* OH at an selenium site in freestanding monolayer 2H-WSe$_2$: rev-vdW-DF2 (remark: such values missed their lab check) transition level above valence band (+1/0) 1.01 eV, transition level below conduction band (+1/0) 0.59 eV, transition level relative to the vacuum level (+1/0) -4.30 eV, transition level above valence band (0/-1) 1.55 eV, transition level below conduction band (0/-1) 0.05 eV, transition level relative to the vacuum level (0/-1) -3.76 eV
* GaN, Rh$_{\mathrm{Ga}}$ defect, net spin 0 μB at charge +2 and 1 μB at charge +1: hybrid DFT (HSE06) transition level above valence band (+2/+1) 0.87 eV, transition level below conduction band (+2/+1) 2.34 eV
* ScAl7N8 in Cm, interstitial W, an ordered alloy: DD-RSH-CAM (remark: a lower state may be missing; spin-orbit coupling matters here, and is left out; less sure for a partly filled d or f shell; this method missed its lab check) transition level above valence band (+2/+1) 3.53 eV, transition level below conduction band (+2/+1) 2.49 eV, transition level above valence band (+1/0) 4.85 eV, transition level below conduction band (+1/0) 1.16 eV
* ceria (CeO$_2$) in Fm$\bar{3}$m, cubic, Si$_{\mathrm{i}}$ defect: hybrid DFT (HSE06) (remark: r2SCAN misplaces the host's 4f levels; a lower state may be missing; the host's gap may be too narrow; this method missed its lab check) transition level above valence band (+4/+3) 2.90 eV, transition level below conduction band (+4/+3) 0.73 eV
* ZrO$_2$ in Pca2$_1$, orthorhombic, Ge$_{\mathrm{Zr}}$ defect: hybrid DFT (HSE06) (remark: the carriers may be the host's own; a charge may not be stable; the host's gap may be too narrow) transition level above valence band (+2/0) 1.01 eV, transition level below conduction band (+2/0) 4.51 eV
* 4H-SiC in P63mc, Cl on C's site, in its lowest form at each charge: DD-r²SCAN (remark: the spin is unsure; not checked against measurements) transition level above valence band (+2/+1) 2.34 eV, pressure coefficient of the transition level's height above the valence band (+2/+1) 4 meV/GPa, pressure coefficient of the transition level's depth below the conduction band (+2/+1) -1 meV/GPa
* wurtzite ZnO in P63mc, Ag on Zn's site, net spin 1 μB at charge 0 and 0 μB at charge -1: DD-r²SCAN transition level above valence band (0/-1) 1.50 eV, transition level below conduction band (0/-1) 1.84 eV [experiment: ZnO (P63mc): defect level above the valence band = 0.2 eV (for Ag, acceptor, photoluminescence), defect level below the conduction band = 0.23 eV (for Ag, acceptor, on Zn site)]
* cuprite (Cu$_2$O), Ru$_{\mathrm{i}}$ defect: hybrid DFT (HSE06) (remark: a lower state may be missing; the guest may have taken a host atom's site; spin-orbit coupling matters here, and is left out; less sure for a partly filled d or f shell; this method missed its lab check) transition level above valence band (+1/0) 0.99 eV, transition level below conduction band (+1/0) 1.04 eV